formula & symmetry & theory & formation energy [eV/atom] \\
\hline
NaBiAsBr & R3m & PBE+D3(BJ) & -0.77 \\